First-principles data

- gallium nitride, Be incorporated on the Ga sublattice next to As incorporated on the N sublattice, charge 0, spin 1/2, about Cs symmetry, nucleus: N with 1 Be at 1.73 Å and 3 Ga at 1.94 to 1.98 Å, 3.02 Å from the atom with the most spin: HSE06 hybrid DFT a_iso(¹⁴N) 10.8 MHz, axial part b of the ¹⁴N hyperfine interaction (A∥ = a_iso + 2b) 3.69 MHz, integrated spin magnetization in the atom's Voronoi volume 0.070 electrons, s-projected spin magnetization within the atom's PAW sphere 0.004 electrons, net p-electron spin within the atom's projector augmented-wave sphere 0.049 electrons
- c-boron nitride, N vacancy defect next to Si incorporated on the B sublattice, charge +1, spin 1/2, about Cs symmetry, nucleus: N with 4 B at 1.52 to 1.56 Å, 1.52 Å from the atom with the most spin, mean of 2 alike: HSE06 hybrid DFT a_iso(¹⁴N) 9.98 MHz, axial part b of the ¹⁴N hyperfine interaction (A∥ = a_iso + 2b) 2.25 MHz, ¹⁴N nuclear quadrupole coupling constant 0.17 MHz, asymmetry parameter η 0.38, integrated spin magnetization in the atom's Voronoi volume 0.038 electrons, s-projected spin magnetization within the atom's PAW sphere 0.003 electrons
- disilicon dinitride oxide (Cmc21, #36), Cr incorporated on the Si sublattice, charge 0, spin 1, about C1 symmetry, nucleus: N with 2 Si at 1.71 Å and 1 Cr at 1.83 Å, 1.83 Å from the atom with the most spin: DD-PBE0 on HSE06 geometries a_iso(¹⁴N) -5.14 MHz, axial part b of the ¹⁴N hyperfine interaction (A∥ = a_iso + 2b) -0.98 MHz, ¹⁴N nuclear quadrupole coupling constant -1.59 MHz, integrated spin magnetization in the atom's Voronoi volume 0.011 electrons
- aluminum nitride, interstitial N next to interstitial N, charge +1, spin 1/2, about C1 symmetry, nucleus: N with 1 N at 1.40 Å and 3 Al at 1.88 to 1.93 Å, 1.4 Å from the atom with the most spin: PBEsol on HSE06 geometries a_iso(¹⁴N) -0.62 MHz, axial part b of the ¹⁴N hyperfine interaction (A∥ = a_iso + 2b) 3.62 MHz, ¹⁴N nuclear quadrupole coupling constant 4.79 MHz, integrated spin magnetization in the atom's Voronoi volume 0.063 electrons
- rutile SnO2 (P42/mnm), Ga on Sn's site next to N on O's site, charge -1, spin 1/2, about C2v symmetry, nucleus: N with 1 Ga at 2.03 Å and 2 Sn at 2.11 Å, part of the defect and with the most spin: HSE06 hybrid DFT a_iso(¹⁴N) 30.6 MHz, axial part b of the ¹⁴N hyperfine interaction (A∥ = a_iso + 2b) 41.5 MHz, ¹⁴N nuclear quadrupole coupling constant 4.22 MHz, asymmetry parameter η 0.09, integrated spin magnetization in the atom's Voronoi volume 0.943 electrons, s-projected spin magnetization within the atom's PAW sphere 0.023 electrons
- ferroelectric orthorhombic hafnium oxide, N incorporated on the O sublattice next to N incorporated on the O sublattice, charge +3, spin 1/2, on the O site with 3 Hf at a mean 2.10 Å and the O site with 4 Hf at a mean 2.18 Å, about C1 symmetry, nucleus: N with 1 N at 1.17 Å and 3 Hf at 2.24 to 2.70 Å, part of the defect and with the most spin: r2SCAN on HSE06 geometries (remark: the electron may be partly the host's own; in a test radical the isotropic part was over 25% off the all-electron value) a_iso(¹⁴N) 19.5 MHz, axial part b of the ¹⁴N hyperfine interaction (A∥ = a_iso + 2b) 24.9 MHz
- cubic yttrium oxide (Ia-3, #206), Y vacancy defect next to N incorporated on the O sublattice, charge 0, spin 1, on the Y site with 6 O at a mean 2.28 Å, about C1 symmetry, nucleus: N with 1 O at 1.26 Å and 2 Y at 2.70 to 2.75 Å, part of the defect and with the most spin: HSE06 hybrid DFT a_iso(¹⁴N) 22.1 MHz, axial part b of the ¹⁴N hyperfine interaction (A∥ = a_iso + 2b) -18.4 MHz, ¹⁴N nuclear quadrupole coupling constant 2.03 MHz, asymmetry parameter η 0.42, integrated spin magnetization in the atom's Voronoi volume 1.342 electrons, s-projected spin magnetization within the atom's PAW sphere 0.032 electrons
- β-silicon nitride, O at an interstitial site next to Hf incorporated on the Si sublattice, charge -1, spin 1/2, about C1 symmetry, nucleus: N with 2 Si at 1.70 to 1.78 Å and 1 Hf at 2.08 Å, 2.06 Å from the atom with the most spin: HSE06 hybrid DFT (remark: this charge is never the stable one) a_iso(¹⁴N) 14.8 MHz, axial part b of the ¹⁴N hyperfine interaction (A∥ = a_iso + 2b) 25.7 MHz, ¹⁴N nuclear quadrupole coupling constant 1.88 MHz, asymmetry parameter η 0.79, integrated spin magnetization in the atom's Voronoi volume 0.466 electrons, s-projected spin magnetization within the atom's PAW sphere 0.012 electrons
- A-lanthanum oxide, N incorporated on the O sublattice next to Al incorporated on the La sublattice, charge 0, spin 1/2, on the O site with 6 La at a mean 2.73 Å, about Cs symmetry, nucleus: N with 5 La at 2.43 to 2.75 Å, part of the defect and with the most spin: HSE06 hybrid DFT (remark: this charge is never the stable one) a_iso(¹⁴N) 16.6 MHz, axial part b of the ¹⁴N hyperfine interaction (A∥ = a_iso + 2b) 36.8 MHz, ¹⁴N nuclear quadrupole coupling constant 5.75 MHz, asymmetry parameter η 0.02, integrated spin magnetization in the atom's Voronoi volume 0.884 electrons, s-projected spin magnetization within the atom's PAW sphere 0.017 electrons
- indium phosphide, O incorporated on the P sublattice next to N incorporated on the P sublattice, charge 0, spin 1/2, about Cs symmetry, nucleus: N with 4 In at 2.23 to 2.25 Å, part of the defect, 2.25 Å from the atom with the most spin: r2SCAN on HSE06 geometries (remark: in a test radical the isotropic part was over 25% off the all-electron value) a_iso(¹⁴N) 46.7 MHz, axial part b of the ¹⁴N hyperfine interaction (A∥ = a_iso + 2b) 3.48 MHz
- gallium arsenide, O incorporated on the As sublattice next to N incorporated on the As sublattice, charge 0, spin 1/2, about Cs symmetry, nucleus: N with 4 Ga at 2.03 to 2.07 Å, part of the defect, 2.07 Å from the atom with the most spin: r2SCAN on HSE06 geometries (remark: this charge is never the stable one; in a test radical the isotropic part was over 25% off the all-electron value) a_iso(¹⁴N) 36.3 MHz, axial part b of the ¹⁴N hyperfine interaction (A∥ = a_iso + 2b) 3.73 MHz
- MgO (Fm-3m), F on O's site next to N on O's site, charge +1, spin 1/2, about C2 symmetry, nucleus: N with 6 Mg at 2.10 to 2.17 Å, part of the defect and with the most spin: PBEsol on HSE06 geometries a_iso(¹⁴N) 11.5 MHz, axial part b of the ¹⁴N hyperfine interaction (A∥ = a_iso + 2b) 31.1 MHz, ¹⁴N nuclear quadrupole coupling constant 6.00 MHz, integrated spin magnetization in the atom's Voronoi volume 0.690 electrons
- HfSiO4 (I41/amd), Al on Si's site next to N on O's site, charge +1, spin 1/2, about C1 symmetry, nucleus: N with 1 O at 1.43 Å, 1 Al at 1.94 Å and 1 Hf at 2.15 Å, part of the defect and with the most spin: DD-PBE0 on HSE06 geometries (remark: this charge is never the stable one) a_iso(¹⁴N) 38.1 MHz, axial part b of the ¹⁴N hyperfine interaction (A∥ = a_iso + 2b) 43.7 MHz, ¹⁴N nuclear quadrupole coupling constant -7.80 MHz, integrated spin magnetization in the atom's Voronoi volume 0.839 electrons